DFT results

* HfZrTi2Nb2N6 (P3m1), 2 + 2 superlattice: PBEsol density 8.405 g/cm³, mean distance to the nearest neighbour 2.167 Å, lattice constant a 3.089 Å, lattice constant c 30.37 Å, mean distance from Zr to its 6 nearest neighbours 2.242 Å, mean distance from Hf to its 6 nearest neighbours 2.206 Å
* Ta2TiWC2N2 (P3m1, #156), 1 + 1 superlattice: PET-OMat-S (machine-learned potential) energy of formation -0.59 eV/atom
* InAlN2 (Cm, #8): PBE+D3 volume 13.1 Å³/atom
* TaNbAsP (Imm2, #44): PBEsol energy of formation -0.86 eV/atom
* InGaAsP (Pm), 2 + 2 superlattice: MACE-MPA-0 (machine-learned potential) volume 25.1 Å³/atom
* Hg4S3Se (Amm2, #38): PBE calculated band gap 0.00 eV
* WSTe, sheet, two layers, turned 180°, S over a hollow: r2SCAN+rVV10 (remark: doubtful) ionization energy 3.27 eV
* NiPdAgSn (P4/mmm, #123), 2 + 2 superlattice: PBE (remark: doubtful: it includes the strain energy of another functional's geometry) energy of formation -0.19 eV/atom
* MnFeNi2 (I4/mmm): PBEsol net moment 1.84 μB/atom
* Mg3S2Se (P-3m1, #164): LDA (remark: doubtful: it includes the strain energy of another functional's geometry) energy of formation -1.48 eV/atom
* GaBiSb2Se6 (P1, #1), 1 + 1 superlattice: PBEsol (remark: doubtful: it includes the strain energy of another functional's geometry) energy of formation -0.25 eV/atom
* SnBiSbTe4, two-dimensional crystal: HSEsol (remark: doubtful: the step to a band edge, which was taken from another method's bands, may not hold here) ionization energy 5.43 eV
* vanadium(IV) telluride (VTe2), two-dimensional crystal, two layers, parallel, Te over a deeper Te: PW91 work function 4.61 eV
* tungsten(IV) sulfide (WS2), two-dimensional crystal, two layers, turned 180°, S over W: PBE+D3(BJ) lattice constant a 3.155 Å, mean distance to the nearest neighbour 2.409 Å, height between the outermost atoms 9.242 Å, spacing of the two layers' centres 6.088 Å
* Ru2Ni (P-3m1, #164): PBEsol lattice constant a 2.629 Å, lattice constant c 6.300 Å, density 11.48 g/cm³, mean distance to the nearest neighbour 2.590 Å, mean distance from Ni to its 12 nearest neighbours 2.610 Å
* Sc2TaNbO8 (Cmmm, #65), 1 + 1 superlattice: MACE-MPA-0 (machine-learned potential) volume 12.2 Å³/atom
* AlYO3 (R-3c): r2SCAN (remark: doubtful: it includes the strain energy of another functional's geometry) energy of formation -3.60 eV/atom; vs measured: AlYO3 (perovskite, Pnma): formation enthalpy -1813.4 kJ/mol (298 K)
* elemental tin (Sn) (Fm-3m, #225): LAK (remark: doubtful) density of states within about 0.4 eV of the Fermi level 0.523 states/eV per atom
* HfSTe, two-dimensional crystal, two layers, parallel, Te over Hf: PBE+D3(BJ) density of states within about 0.2 eV of the Fermi level 0.218 states/eV per atom, binding energy of the two layers 0.380 J/m²
* Nb2HfCN2 (I4/mmm, #139): PBE volume 11.3 Å³/atom
* RbKNb2O6 (Pma2, #28), 2 + 2 superlattice: PBEsol (remark: doubtful) hole mass (harmonic mean over directions) 1.609 m_e
* Sc2Nb2AuAg (Cm, #8): PBE volume 19.3 Å³/atom
* NbMoSSe3 (Pmm2): PBE density of states within about 0.4 eV of the Fermi level 0.456 states/eV per atom
* ZrTiSi2 (P2_1/m, #11): r2SCAN lattice constant a 5.169 Å, lattice constant b 3.712 Å, lattice constant c 6.793 Å, density 4.976 g/cm³, mean distance to the nearest neighbour 2.540 Å, β of the conventional cell 91.21 °
* MgZnPI (Pm, #6), 3 + 3 superlattice: WC (remark: doubtful: it includes the strain energy of another functional's geometry) energy of formation -0.45 eV/atom
* BiSbSeTe2, sheet, two layers, turned 180°, Te over Sb: HSE03 (remark: doubtful) electron affinity 4.41 eV
* MoSeTe, two-dimensional crystal: PBE+D3(BJ) lattice constant a 3.387 Å, mean distance to the nearest neighbour 2.596 Å, height between the outermost atoms 3.494 Å
* NbMo3 (R-3m): LDA energy of formation -0.08 eV/atom
* LiAg3 (I4/mmm, #139): r2SCAN energy of formation -0.13 eV/atom
* Sn2SeS3 (C2): r2SCAN mean electron mass 0.35 m_e
* NaTi2O3 (P-3m1, #164): PBE energy of formation -2.45 eV/atom
* TaNb3BiAsP2 (Pm, #6), 2 + 2 superlattice: PBEsol volume 17.6 Å³/atom